Computed values

We ran PW91 on K2Sn2AsSb in P3m1 (remark: doubtful: the gap is so narrow that the bands may be inverted) and found that its harmonic average of the effective mass of holes over crystal directions is 0.333 m_0. When WMo2S6 in #156 (-2% axial strain in the [11-20] direction) is calculated with GGA-PBEsol, the harmonic average of the effective mass of holes over crystal directions is 0.694 m_0. We ran DFT-LDA on a two-dimensional (2D) nanosheet of ScTeCl (uniaxial strain of +2% parallel to the shortest primitive vector, no Poisson relaxation) and found that its harmonic average of the effective mass of holes over crystal directions is 1.548 m_0. We ran GGA-PBE on a two-dimensional (2D) nanosheet of ordered MoSe0.5S1.5 (-1.2% uniaxial strain along the shortest lattice vector) and found that its harmonic average of the effective mass of holes over crystal directions is 0.616 m_0, its total energy per atom referenced to zero strain is 1.805 meV/atom and its 2D uniaxial stress σ (positive in tension) is -1.496 N/m.